DFT results

Q: What does r²SCAN give for 4H-SiC grown at T = 2000 °C with anion share 1 and doped with Al to 10^19.5 cm^-3?
A: The log10 of the holes per cm³ is 18.75, the log10 of the compensating charge per cm³ is 13.9, the log10 of the solubility per cm³ is 20.47 and the supersaturation is -0.899 eV.